First-principles data

Formula; Symmetry; System; Theory; Result; lab value
Rb2AuF; R-3m, rhombohedral; -; PBEsol; effective mass of electrons 0.43 m_0; -
ThCdNAs; R-3m, rhombohedral; +0.75% [11-20] uniaxial strain; r2SCAN; "strain energy Es 0.454 meV atom⁻¹; uniaxial stress (tension positive) 0.921 GPa"; -
In2HfBr6; C2/m, monoclinic; -; HSE06; calculated electronic band gap 3.4 eV; -
Sn5S2Se2Te; R3m, rhombohedral; +1.2% isotropic strain within the (10-10) plane; HSE06; calculated electronic band gap 0.2 eV; -
InGa3AlSb5; R3m; -; GAM; "G_Hill 25.07 GPa; Young's modulus (Voigt–Reuss–Hill average) 61.51 GPa; second-order elastic constant C11 74.07 GPa; second-order elastic constant C12 21.30 GPa; second-order elastic constant C13 16.71 GPa; second-order elastic constant C33 80.31 GPa"; -
SnSi3Ge6; Cm, monoclinic; at 4 gigapascals; r2SCAN; calculated direct gap Eg,dir 0.747 eV; -
Sn (tin); Pbam, orthorhombic; -; PBEsol; calculated electronic band gap 0.0 eV; Sn (α, Fd-3m): band gap = 0.0 eV (0 K)
TaRh2; Cmcm, orthorhombic; -3.6% isotropic strain within the (010) plane; r2SCAN+SOC; "DOS within ~0.2 eV of EF 0.669 states/eV per atom; strain energy Es 49.54 meV atom⁻¹; mean biaxial stress (tension positive) -14.81 GPa"; -